Ti2Nb2C3N in Cmmm
functional: BEEF-vdW
E_form: -0.91 eV per atom

AuCd2Ga in R3m
functional: PET-OMAD-S (machine-learned potential)
single-crystal elastic constant C11: 77.53 GPa
single-crystal elastic constant C12: 74.97 GPa
single-crystal elastic constant C13: 46.21 GPa
single-crystal elastic constant C33: 72.58 GPa
single-crystal elastic constant C44: 1.87 GPa

TiPt₂Ni in I4̄m2
functional: HSE06
near-Fermi-level density of states (DOS, window half-width ≈ 0.2 eV): 0.396 states/eV per atom
mean Fermi velocity ⟨vF⟩: 4.958 10⁵ m/s

LaYCu₂Si₂ in P3̄m1
functional: vdW-DF2
E_form: -0.59 eV per atom